Task: estimate the DFT-HSE06 result for SrMn3InAl7Te16 [P1].
Answer: theoretical band-gap energy 2.58 eV

Task: estimate the DFT-HSE06 result for Mg25SnSe27 [Cm].
Answer: theoretical band-gap energy 1.63 eV